1. ordered In0.5Ga0.5Sb (R3m): PBEsol (remark: doubtful) density of states within about 0.4 eV of the Fermi level 0.055 states/eV per atom
2. (010) ordered Sn0.5Si0.5O2 surface (Cmmm), 6.4 Å thin film: PBEsol electron affinity 5.89 eV
3. (11-20) HgZn2Te3 surface (P3m1), 6.6 Å thin film: LDA calculated band gap 1.47 eV
4. Ru3IrNi2Al6 (P4mm), Cu_Ni defect (site 2 of 2), 1/4 substitution: SevenNet-l3i5 (machine-learned potential) substitution energy 0.77 eV
5. YSc2InN4 (R3m), Mg_Sc defect (site 1 of 2), biaxial ε_∥ = -2.4% on (0001), 12.5% Mg: r²SCAN+rVV10 calculated widest gap near the Fermi level 1.016 eV, calculated gap between filled and empty levels 0.000 eV
6. gamma-nickel: PBE density of states within about 0.2 eV of the Fermi level 1.607 states/eV per atom, mean Fermi velocity 2.934 10⁵ m/s, spin polarisation near the Fermi level -79.20 %, largest spin moment on one atom 0.660 μB [experiment: ordered moment = 0.6 μB (fcc, for Ni, 0 K, neutron diffraction)]
7. In5PAs2Sb2 (Cm), neutral Sb-on-As antisite (site 2 of 2), 30-atom cell, from the pure elements: PET-OMat-S (machine-learned potential) defect formation energy 0.31 eV
8. HfSn3S8 (P-3m1), nanosheet, 1 ML: HSE06@PBE calculated smallest direct gap 1.905 eV
9. Ir3Al (Pm-3m), neutral Al-on-Ir antisite, 32-atom cell: PBEsol density of states within about 0.4 eV of the Fermi level 0.915 states/eV per atom
10. ZnSnO3 (C2/m), (100) surface, 10.4 Å film: MS2 electron affinity 5.15 eV
11. ringwoodite (magnesium orthosilicate): MACE-MPA-0 (machine-learned potential) bulk modulus 161 GPa [experiment: bulk modulus = 166 GPa (ringwoodite, adiabatic, hydrous with 2.30 wt% H2O, Brillouin)]
12. δ′-NbN (P63/mmc), (10-10) surface, 5.1 Å film: PBEsol mean distance to the nearest neighbour 2.117 Å, distance between the film's outermost nuclei 3.786 Å, shortest distance between two atoms 2.101 Å
13. YInO3 (C2/m): SevenNet-0 (machine-learned potential) bulk modulus 115 GPa
14. TaMoN2 (P-3m1), (10-10) surface, 9.9 Å film: PBE work function 4.27 eV
15. (001) marcasite iron disulfide surface, 8.5 Å thin film: r2SCAN (remark: doubtful: it includes the strain energy of another functional's geometry) surface energy 1.55 J/m²
16. ordered Ti0.5Zr0.5N (R-3m), neutral Ti_Zr defect, 28 atoms per supercell, pure elements as reference: PBE defect formation energy 0.10 eV
17. (001) C49 zirconium disilicide surface, 3.7 Å thin film: PBE work function 4.18 eV [experiment: ZrSi2 (Cmcm): work function = 3.9 eV]
18. fcc palladium, neutral O_i defect, 27 atoms per supercell, pure elements as reference: PBEsol defect formation energy 1.48 eV
19. ordered In1.5Ga0.5O3 (R3): HSEsol (remark: doubtful: it includes the strain energy of another functional's geometry) energy of mixing from In2O3 and Ga2O3 in the R-3c structure 22.06 meV/atom
20. (11-20) ordered Ga0.5Al0.5N surface (R-3m), 7.3 Å thin film: PBEsol ionization potential 4.57 eV
21. (100) ordered Mg0.2Cd0.6Hg0.2Te surface (Imm2), 4.7 Å thin film: LDA electron affinity 3.66 eV
22. (100) SrPdZnSi2 surface (I-4m2), 4.3 Å thin film: PBE surface energy 0.94 J/m²
23. (11-20) Al2CTe surface (R3m), 9.0 Å thin film: SevenNet-l3i5 (machine-learned potential) surface energy 0.51 J/m²
24. HfSSe (P-3m1), nanosheet, 4 layers thick: PBE0@PBE electron affinity 4.48 eV